[HSE06] tetragonal Pd2LaO4 (space group I41/a), neutral Pd vacancy (V_Pd), supercell of 28 atoms: density of states within about 0.4 eV of the Fermi level = 0.396 states/eV per atom
[HSE06] Mg2Sc3Pd3 (space group P63/mcm): density of states within about 0.4 eV of the Fermi level = 0.607 states/eV per atom
[r2SCAN+SOC] LaAl (space group Cmcm): density of states within about 0.4 eV of the Fermi level = 0.621 states/eV per atom
[HSE06] rhombohedral Ru2BiLaO6 (space group R3), neutral O vacancy (V_O) (5-fold site), supercell of 30 atoms (remark: doubtful: the average over energy may be far from the value at the Fermi level itself, and can even change the other way): density of states within about 0.4 eV of the Fermi level = 0.380 states/eV per atom
[HSE06] tetragonal Hf4MgN5 (space group I4/m), neutral H in an interstitial position (H_i), supercell of 30 atoms: density of states within about 0.4 eV of the Fermi level = 0.160 states/eV per atom
[HSE12] NbPdSi (space group Pnma): density of states within about 0.4 eV of the Fermi level = 0.377 states/eV per atom
[r²SCAN] cubic Ir7Nb (space group Fm-3m), neutral C in an interstitial position (C_i), supercell of 32 atoms: density of states within about 0.4 eV of the Fermi level = 0.690 states/eV per atom
[optB88-vdW] monoclinic Zn5Ag2Au5 (space group C2/m), neutral Au vacancy (V_Au) (next to 2 Ag, 3 Au and 7 Zn), supercell of 36 atoms: density of states within about 0.4 eV of the Fermi level = 0.286 states/eV per atom